When AlInSe₂ (#122) is calculated with DFT-HSE06, the enthalpy of formation is -0.71 eV per atom.
When AlIn₂N₂P (#156) is calculated with DFT-PBEsol, the enthalpy of formation is -0.24 eV per atom.